Computed values

a-In–Ga–Zn–O with cation ratio In:Ga:Zn = 3:2:1, O atom (bonded to 1 In and 2 Ga at 1.86 to 2.26 Å), pristine, quenched model 7 | LAK on r2SCAN geometries (remark: such values missed their lab check; a learned potential made the glass) | nuclear quadrupole coupling constant C_Q of ¹⁷O 4.03 MHz
a-In–Ga–Zn–O with cation ratio In:Ga:Zn = 5:1:3, O atom (bonded to 2 In, 1 Ga and 1 Zn at 1.88 to 2.57 Å), pristine, quenched model 5 | LAK on r2SCAN geometries (remark: such values missed their lab check; a learned potential made the glass) | nuclear quadrupole coupling constant C_Q of ¹⁷O 3.60 MHz
amorphous gallium zinc oxide with an atomic Ga:Zn ratio of 5:1, O atom (bonded to 3 Ga; 3.24 Å from the defect) at an O vacancy with one H 2.1 Å away (charge -1; as H on metal; the missing O was bonded to 3 Ga; the metals nearest to the vacant site are Ga at 1.5 Å, Ga at 1.6 Å, Ga at 2.1 Å, Ga at 3.2 Å and Zn at 3.3 Å) | HSE06 on r2SCAN geometries (remark: such values missed their lab check; a learned potential made the glass; metals trap two of the electrons) | nuclear quadrupole coupling constant C_Q of ¹⁷O 5.58 MHz
a-In–Ga–Zn–O with cation ratio In:Ga:Zn = 1:2:1, O atom (neighbours Ga at 1.87 Å (which has 5 O), Ga at 1.88 Å (3 O), In at 2.08 Å (5 O); 2.57 Å from the defect) at an O vacancy (charge 0; the missing O was bonded to 1 In and 2 Ga; nearest metals Ga at 1.6 Å, Ga at 1.6 Å, In at 2.9 Å, Ga at 3.1 Å and Zn at 3.1 Å) | HSE06 on r2SCAN geometries (remark: such values missed their lab check; a learned potential made the glass) | nuclear quadrupole coupling constant C_Q of ¹⁷O 4.37 MHz | EFG tensor asymmetry 0.19